Simulation summary

At the r2SCAN meta-GGA level, (100) cleavage with Y replacing Cu atoms at the fracture plane in Cu (copper) (#225) (Y areal density 3.92 nm⁻², i.e. 1 per 4 in-plane primitive cells, uncharged cell, interlayer spacing 1.79 Å at the cut) shows a cleavage stress σ at an opening of 0.25 Å (unrelaxed) of 14.3 GPa, a cleavage stress σ at an opening of 0.45 Å (unrelaxed) of 18.5 GPa, a cleavage stress σ at an opening of 0.61 Å (unrelaxed) of 19.1 GPa, a cleavage stress σ at an opening of 0.65 Å (unrelaxed) of 19.3 GPa, a cleavage stress σ at an opening of 0.9 Å (unrelaxed) of 17.6 GPa and a cleavage stress σ at an opening of 1.4 Å (unrelaxed) of 11.4 GPa.

At the r2SCAN meta-GGA level, brittle cleavage parallel to the (10-10) crystallographic plane of TaN (tantalum nitride) (#189) (ε modification, fracture between planes spaced 1.50 Å, one half ending in Ta and N atoms, the other half ending in Ta atoms) (remark: r2SCAN probably overstates the clean faces' magnetism) shows a cleavage stress σ at an opening of 0.15 Å (unrelaxed) of 33.2 GPa, a cleavage stress σ at an opening of 0.3 Å (unrelaxed) of 50.6 GPa, a cleavage stress σ at an opening of 0.45 Å (unrelaxed) of 57.3 GPa, a cleavage stress σ at an opening of 0.51 Å (unrelaxed) of 57.8 GPa, a cleavage stress σ at an opening of 0.6 Å (unrelaxed) of 57.0 GPa and a cleavage stress σ at an opening of 0.8 Å (unrelaxed) of 50.3 GPa.

According to r2SCAN meta-GGA, (001) cleavage with Ta replacing Mo atoms at the fracture plane in MoSi2 (molybdenum disilicide) (#139) (C11b structure, 2.44 Ta per nm² or 1 per 4 primitive cells of the plane, charge-neutral cell, cleaved between atomic planes 1.33 Å apart, Si-terminated on both sides) has a cleavage stress σ at an opening of 0.25 Å (unrelaxed) of 26.9 GPa, a cleavage stress σ at an opening of 0.45 Å (unrelaxed) of 33.9 GPa, a cleavage stress σ at an opening of 0.58 Å (unrelaxed) of 34.8 GPa, a cleavage stress σ at an opening of 0.65 Å (unrelaxed) of 34.6 GPa, a cleavage stress σ at an opening of 0.9 Å (unrelaxed) of 31.3 GPa and a cleavage stress σ at an opening of 1.4 Å (unrelaxed) of 18.9 GPa.

At the r2SCAN meta-GGA level, brittle cleavage parallel to the (111) crystallographic plane of Ga2O3 (gallium oxide) (#12) (β-Ga₂O₃ prototype, setting b < c < a, β = 104°, O/O terminations, atomic plane spacing of 1.16 Å at the cut) shows a cleavage stress σ at an opening of 1.4 Å (unrelaxed) of 12.0 GPa, a cleavage stress σ at an opening of 1.9 Å (unrelaxed) of 5.62 GPa, a cleavage stress σ at an opening of 2.6 Å (unrelaxed) of 1.97 GPa and a cleavage stress σ at an opening of 3.6 Å (unrelaxed) of 0.49 GPa.